When ZrTiAl$_{2}$ (P4/mmm) is calculated with GGA-PBEsol, the calculated band gap is 0.00 eV.
We ran MACE-MPA-0 (machine-learned potential) on PtRh$_{2}$Zn (Cmmm) (remark: without LO-TO splitting) and found that its highest zone-center phonon is 213 cm-1.
When Hg$_{2}$Zn$_{3}$S$_{2}$Te$_{3}$ (R3m) is calculated with r²SCAN, the volume is 27.4 Å³/atom.
We ran HSE on CaAuZn2Ge (I4mm) and found that its density of states within about 0.2 eV of the Fermi level is 0.276 states/eV per atom, its shear modulus (Hill average) is 29.19 GPa, its Young's modulus (Hill average) is 77.12 GPa, its elastic constant C11 is 124.8 GPa, its elastic constant C12 is 20.38 GPa and its elastic constant C13 is 60.77 GPa.
When SnCSi (Imm2) (+1.2% isotropic strain within the (001) plane) is calculated with GGA-PBEsol, the density of states within about 0.2 eV of the Fermi level is 0.205 states/eV per atom, the energy relative to the unstrained cell is 2.603 meV/atom and the mean in-plane stress, positive in tension is 2.045 GPa.
We ran EAM (force field) on TiNiCuAl (F-43m) (under 4 GPa) and found that its lowest optical phonon at the zone centre (negative if imaginary) is 175.8 cm⁻¹.
We ran HSE on Sr$_{2}$CoIrIn$_{4}$ (Amm2) and found that its density of states within about 0.2 eV of the Fermi level is 0.517 states/eV per atom.
When Nb3Ta2Mo2 (R-3m) is calculated with SG4, the density of states within about 0.2 eV of the Fermi level is 0.937 states/eV per atom.
We ran AM05 on CsKSb2STe2Se (P1) and found that its electron effective mass is 0.77 m_e.
We ran r2SCAN+D3(BJ) on Sc$_{2}$S$_{3}$ (R-3) and found that its volume is 21.4 Å³/atom.
When VMn2 (I4/mmm) is calculated with RPA@r2SCAN, the formation energy is -0.11 eV/atom.
We ran HSE03 on Ta$_{5}$Pd (Cmmm) and found that its volume is 17.4 Å³/atom.